Task: estimate the HSE03 result for Ga1 In1 O6 Sc2 (space group #146).
Answer: calculated Eg 4.69 eV

Task: estimate the PBE0 result for Cu2 Ga1 In1 O4 (space group #187) (+0.75% uniaxial deformation along [0001]).
Answer: calculated Eg 2.34 eV